formula; space group; functional; result
Sn₃Sr₂Li; P6/mmm, hexagonal; r2SCAN+rVV10; "highest plasma frequency of any direction 3.68 eV; difference between the highest and the lowest plasma frequency 1.86 eV"
CaCu5-type Cu₅La; P6/mmm, hexagonal; r2SCAN+rVV10; "highest plasma frequency of any direction 6.57 eV; difference between the highest and the lowest plasma frequency 2.47 eV"
Al₂GaAg₂; I4/mmm, tetragonal; r2SCAN+rVV10; "highest plasma frequency of any direction 9.64 eV; difference between the highest and the lowest plasma frequency 2.23 eV"
Th₃C₅; C2, monoclinic; r2SCAN+rVV10; "highest plasma frequency of any direction 5.29 eV; difference between the highest and the lowest plasma frequency 2.46 eV"
Zr3Te; I-4; r2SCAN+rVV10; "highest plasma frequency of any direction 1.46 eV; difference between the highest and the lowest plasma frequency 0.21 eV"
Al₅Zn₂Li₅H₄; R3̄m, rhombohedral; r2SCAN+rVV10; "highest plasma frequency of any direction 6.95 eV; difference between the highest and the lowest plasma frequency 6.19 eV"
HfNd₃Sb₅; P6₃/mcm, hexagonal; r2SCAN+rVV10; "highest plasma frequency of any direction 4.94 eV; difference between the highest and the lowest plasma frequency 3.05 eV"
Ti₃C₂O₂; R3̄m, rhombohedral; r2SCAN+rVV10; "highest plasma frequency of any direction 2.57 eV; difference between the highest and the lowest plasma frequency 1.99 eV"
Ir₂La₃C₂I₂; Immm, orthorhombic; r2SCAN+rVV10; "highest plasma frequency of any direction 6.12 eV; difference between the highest and the lowest plasma frequency 5.36 eV"
Rh₂La₂I; P6₃/mmc, hexagonal; r2SCAN+rVV10; "highest plasma frequency of any direction 2.45 eV; ratio of the middle to the lowest plasma frequency 2.4"
Ni₂SbTe₂; P6₃/mmc, hexagonal; r2SCAN+rVV10; "highest plasma frequency of any direction 4.07 eV; mean plasma frequency within the layers 4.07 eV"
CuHo₂Sb₄; C2/m, monoclinic; r2SCAN+rVV10; "highest plasma frequency of any direction 5.31 eV; difference between the highest and the lowest plasma frequency 4.05 eV"
IrBaAs; P6₃/mmc, hexagonal; r2SCAN+rVV10; "highest plasma frequency of any direction 5.32 eV; difference between the highest and the lowest plasma frequency 3.56 eV"
Pt₇Pr₅Sr₂; Cmcm, orthorhombic; r2SCAN+rVV10; "highest plasma frequency of any direction 4.52 eV; difference between the highest and the lowest plasma frequency 3.55 eV"
Ta2Te; P4/nmm; r2SCAN+rVV10; "highest plasma frequency of any direction 2.61 eV; mean plasma frequency within the layers 2.61 eV"
Cd₅Au₃Ti₄; P4/mmm, tetragonal; r2SCAN+rVV10; "highest plasma frequency of any direction 4.54 eV; difference between the highest and the lowest plasma frequency 1.41 eV"
Au₅K; P6/mmm, hexagonal; r2SCAN+rVV10; "highest plasma frequency of any direction 6.68 eV; difference between the highest and the lowest plasma frequency 1.64 eV"
Nb5B8Cl2; Immm; r2SCAN+rVV10; "highest plasma frequency of any direction 5.80 eV; difference between the highest and the lowest plasma frequency 5.18 eV"
KCu4S3; P4/mmm; r2SCAN+rVV10; "highest plasma frequency of any direction 2.59 eV; difference between the highest and the lowest plasma frequency 1.36 eV"
Nb3HTe2; Imm2; r2SCAN+rVV10; "highest plasma frequency of any direction 4.11 eV; difference between the highest and the lowest plasma frequency 2.69 eV"
Hf2In5; P4/mbm; r2SCAN+rVV10; "highest plasma frequency of any direction 4.95 eV; difference between the highest and the lowest plasma frequency 2.71 eV"
Nb₅B₈S₂; P3̄m1, trigonal; r2SCAN+rVV10; "highest plasma frequency of any direction 4.93 eV; difference between the highest and the lowest plasma frequency 4.17 eV"
NbCoTe₂; Cmce, orthorhombic; r2SCAN+rVV10; "highest plasma frequency of any direction 2.09 eV; difference between the highest and the lowest plasma frequency 1.37 eV"
NaAlGe; P4/nmm; r2SCAN+rVV10; "highest plasma frequency of any direction 1.64 eV; difference between the highest and the lowest plasma frequency 1.32 eV"